Simulation summary

Q: What does r2SCAN+D3(BJ) give for a neutral Te vacancy (site 5 of 5) in Bi3SbSTe5 (Cm) (30-atom cell, from the pure elements)?
A: The defect formation energy is 1.85 eV.

Task: estimate the r2SCAN+D3(BJ) result for a neutral Cd monovacancy (site 2 of 2) in Cd2Zn4SeTe5 (#156) (36-atom cell, chemical potentials of the pure elements).
Answer: defect formation energy 2.11 eV

Task: estimate the PBEsol result for a neutral Mg monovacancy (next to 2 Al and 10 Mg) in intermetallic Mg14AlSn (#149) (48-atom cell, chemical potentials of the pure elements).
Answer: defect formation energy 0.74 eV

Q: What does PET-OMAD-S (machine-learned potential) give for a neutral Y monovacancy in intermetallic Y3RuAl3Sn2 (#157) (27-atom cell, chemical potentials of the pure elements)?
A: The defect formation energy is 3.18 eV.

Q: What does LDA give for a neutral As interstitial in InGa3N2As2 (Pm) (32-atom cell, from the pure elements) (remark: doubtful: it includes the strain energy of another functional's geometry)?
A: The defect formation energy is 1.13 eV.

Task: estimate the PBEsol result for a neutral La-on-Au antisite in LaAuAl (Imm2) (24-atom cell, from the pure elements).
Answer: defect formation energy 2.55 eV

Q: What does r2SCAN+SOC give for a neutral Hf vacancy in HfTi2AlN (Cmcm) (30-atom cell, from the pure elements) (remark: doubtful: it includes the strain energy of another functional's geometry)?
A: The defect formation energy is 3.90 eV.

Q: What does OFR2 give for a neutral Zr-on-Y antisite in YZrB4 (P6/mmm) (24-atom cell, from the pure elements) (remark: doubtful: it includes the strain energy of another functional's geometry)?
A: The defect formation energy is -0.93 eV.

Task: estimate the r2SCAN+D3(BJ)-ATM result for a neutral In monovacancy (site 1 of 8) in ordered InP0.875Sb0.125 (#160) (48-atom cell, chemical potentials of the pure elements).
Answer: defect formation energy 4.47 eV

Task: estimate the PBEsol result for a neutral C monovacancy (site 2 of 2) in Ta5Nb3C2N2 (#156) (48-atom cell, chemical potentials of the pure elements).
Answer: defect formation energy 3.02 eV

Task: estimate the r2SCAN+D3(BJ) result for a neutral Zn vacancy (site 1 of 2) in PdZn3 (I4/mmm) (36-atom cell, Zn-rich).
Answer: defect formation energy 1.15 eV

Q: What does PBEsol give for neutral Se on the Te site (site 2 of 2) in ordered SnSe0.25Te0.75 (#65) (32-atom cell, chemical potentials of the pure elements)?
A: The defect formation energy is -0.33 eV.

Q: What does AM05 give for a neutral Ge monovacancy in calcium gold indium germanide (Ca3AuIn3Ge2) (#157) (27-atom cell, chemical potentials of the pure elements) (remark: doubtful: it includes the strain energy of another functional's geometry)?
A: The defect formation energy is 1.26 eV.

Q: What does PET-OMat-S (machine-learned potential) give for neutral Sn on the In site (site 1 of 4) in intermetallic In9Sn2Bi (#123) (24-atom cell, chemical potentials of the pure elements) (remark: doubtful: it relaxed to a cell whose proportions differ from the given one's by over 8%)?
A: The defect formation energy is 0.00 eV.

Task: estimate the r2SCAN result for neutral Si on the Ge site (next to 3 Ge, 2 Si, 2 Ti and 3 V) in Ti3VGe4Si4 (#5) (36-atom cell, chemical potentials of the pure elements).
Answer: defect formation energy -0.26 eV

Task: estimate the TM result for a neutral Te vacancy (next to 3 Mo) in WMo3S2Te6 (Imm2) (24-atom cell, from the pure elements) (remark: doubtful: it includes the strain energy of another functional's geometry).
Answer: defect formation energy 3.23 eV

Task: estimate the r2SCAN result for a neutral N monovacancy (4-fold site) in ordered Sc0.5Al0.5N (#26) (32-atom cell, chemical potentials of the pure elements) (remark: doubtful: it includes the strain energy of another functional's geometry).
Answer: defect formation energy 4.51 eV

Q: What does SevenNet-l3i5 (machine-learned potential) give for a neutral Fe monovacancy in intermetallic FeNi7 (#123) (supercell size: 32 atoms, chemical potential limit: Fe-rich)?
A: The defect formation energy is 1.58 eV.

Q: What does r2SCAN give for neutral W on the Fe site in intermetallic V2WFe (#225) (32-atom cell, chemical potentials of the pure elements)?
A: The defect formation energy is -0.14 eV.

Q: What does WC give for a neutral Si monovacancy in SnGeSi2O8 (#81) (48-atom cell, chemical potentials of the pure elements) (remark: doubtful: it includes the strain energy of another functional's geometry)?
A: The defect formation energy is 13.70 eV.

Q: What does SevenNet-0 (machine-learned potential) give for neutral C at an interstitial site in titanium molybdenum chromium nitride (TiMo6CrN8) (#2) (32-atom cell, chemical potentials of the pure elements)?
A: The defect formation energy is 3.54 eV.

Task: estimate the PBEsol result for a neutral In monovacancy in intermetallic Pd9AuIn2 (#123) (24-atom cell, chemical potentials of the pure elements).
Answer: defect formation energy 3.49 eV

Q: What does optPBE-vdW give for a neutral Ge monovacancy in a sheet of GeS (supercell size: 32 atoms, chemical potential limit: Ge-rich) (remark: doubtful: it includes the strain energy of another functional's geometry)?
A: The defect formation energy is 2.15 eV.

Q: What does HSE06 give for a neutral Al vacancy (4-fold site) in LaAl4 (I4/mmm) (25-atom cell, La-rich) (remark: doubtful: it includes the strain energy of another functional's geometry)?
A: The defect formation energy is -0.03 eV.

Task: estimate the PET-OMAD-S (machine-learned potential) result for a neutral La interstitial in La5Ag2In (I4/mcm) (32-atom cell, from the pure elements).
Answer: defect formation energy 0.52 eV

Task: estimate the r2SCAN+rVV10 result for neutral vanadium on the Ti site (site 1 of 2) in intermetallic Ti3VMn4 (#123) (32-atom cell, chemical potentials of the pure elements).
Answer: defect formation energy -0.28 eV

Task: estimate the r2SCAN result for neutral O at an interstitial site in Cd5HgSe4Te2 (#156) (36-atom cell, chemical potentials of the pure elements).
Answer: defect formation energy -0.16 eV

Q: What does PET-OMat-S (machine-learned potential) give for a neutral Mo monovacancy (next to 3 Se and 3 Te) in TaMoSe2Te2 (#156) (36-atom cell, chemical potentials of the pure elements) (remark: doubtful: it includes the strain energy of another functional's geometry)?
A: The defect formation energy is 3.21 eV.

Q: What does r2SCAN+D3(BJ) give for neutral Se on the S site (next to 3 Ge) in SnGeS2Se2 (#156) (24-atom cell, chemical potentials of the pure elements)?
A: The defect formation energy is 0.11 eV.

Q: What does PET-OMat-S (machine-learned potential) give for the neutral Ti self-interstitial in intermetallic MgZr2Ti (#123) (36-atom cell, chemical potentials of the pure elements)?
A: The defect formation energy is 2.02 eV.

Q: What does PET-OMat-S (machine-learned potential) give for neutral N at an interstitial site in calcium chromium boride (CaCr2B6) (#71) (27-atom cell, chemical potentials of the pure elements)?
A: The defect formation energy is 2.63 eV.

Q: What does PBEsol give for a neutral Sn monovacancy (next to 3 Au and 3 Cu) in intermetallic CoAu2CuSn4 (#156) (32-atom cell, chemical potentials of the pure elements)?
A: The defect formation energy is 1.63 eV.